We ran HSE06 on an Y–Ti defect pair (Y_Hf–Ti_Hf) in monoclinic hafnium oxide (#14) (charge 0, spin 1/2, about C1 symmetry, nucleus: Ti with 6 O at 1.84 to 2.15 Å, part of the defect, 2.79 Å from the atom with the most spin) (remark: transition-metal guests' couplings missed their lab check; a lower, rearranged state exists) and found that its isotropic HFCC of titanium-47 is 1.52 MHz and its A_dip(⁴⁷Ti) (A∥ = A_iso + 2A_dip) is 0.08 MHz.

We ran PBEsol on the band of the bend of OH bonded to two Al (2 modes per cell) at the reacting site after the step O-H* + O-SiMe2(NMe2)* → (O)2SiMe2* + HNMe2 (earlier: SiMe2(NMe2)2 binds at O-H and loses NMe2 as HNMe2) on hydroxylated (0001) surface of α-Al₂O₃ at a bridging OH coverage of 15.3 nm⁻² (1.4 nm² surface cell) (remark: such values missed their lab check in r2SCAN+rVV10; the product may have lower forms; less sure, as it couples to atoms that were held) and found that its intensity-weighted centroid of the harmonic frequencies is 769 cm-1.

When Sb diffusion via vacancies in zirconium carbide (#225) (C-site substitutional–vacancy pair, vacancy also on the C site) is calculated with PBEsol on r2SCAN geometries (remark: not checked against measurements), the impurity–vacancy binding energy (positive if attractive) is 0.22 eV.

When an O atom (bonded to 4 Zn; 2.56 Å from the defect) at an O vacancy holding two H (charge +2; as one H on metal and a hydroxyl; the missing O was bonded to 2 In and 2 Zn; nearest metals Zn at 2.2 Å, In at 2.2 Å, Zn at 2.3 Å, In at 2.6 Å and In at 2.9 Å) in indium zinc oxide (amorphous, 2 In per 1 Zn) is calculated with r2SCAN (remark: such values missed their lab check; a learned potential made the glass; includes a lasting rearrangement of the glass), the NQCC C_Q for ¹⁷O is -0.64 MHz and the electric-field-gradient (EFG) asymmetry η is 0.60.